At the r2SCAN+U level, CoNiO6Y2 (P21/c) shows a zz component of the Co electric-field-gradient tensor in its principal axis system of 12.6 ×10²¹ V/m², an EFG asymmetry (Co) of 0.67, a Co quadrupolar coupling constant CQ (absolute value) of 128 MHz and a maximum cobalt nuclear quadrupole resonance (NQR) frequency of 26.1 MHz.

At the r2SCAN level, Ga8MgZn6 (R-3) shows a volume-normalized absorption cross section of a small nanosphere in water (400–700 nm) of 5.4 μm²/μm³ and a volume-normalized absorption cross section of a small nanosphere in water (700–1350 nm) of 1.4 μm²/μm³.

According to r2SCAN, Ir2Sc2Zr (P-3m1) has a shortest Zr–Ir distance of 2.75 Å and a shortest Sc–Ir distance of 2.80 Å.

According to r2SCAN, BCuNi3Sc (P6/mmm) has a real part of the relative permittivity at 633 nm of -9.5 and an imaginary relative permittivity (2nk) at 633 nm of 17.